Calculated properties

## orthorhombic RuP<sub>2</sub>(010)/orthorhombic Sr<sub>2</sub>Sn(001)
r2SCAN+rVV10 with HSE06 band edges results
valence offset (film less substrate): -0.948 eV
conduction offset (film less substrate): -0.430 eV

## cubic KMgF<sub>3</sub>(100)/cubic Ba<sub>2</sub>MgWO<sub>6</sub>(100)
r2SCAN+rVV10 with HSE06 band edges results
valence offset (film less substrate): -3.21 eV
conduction offset (film less substrate): 2.30 eV

## cubic Y<sub>2</sub>O<sub>3</sub>(110)/zinc-blende BN(110)
r2SCAN+rVV10 with HSE06 band edges results
valence offset (film less substrate): -1.24 eV
conduction offset (film less substrate): -1.36 eV

## cubic CuI(111)A/rhombohedral Bi<sub>2</sub>Se<sub>3</sub>(0001)
r2SCAN+rVV10 with HSE06 band edges results
valence offset (film less substrate): 0.336 eV
conduction offset (film less substrate): 2.67 eV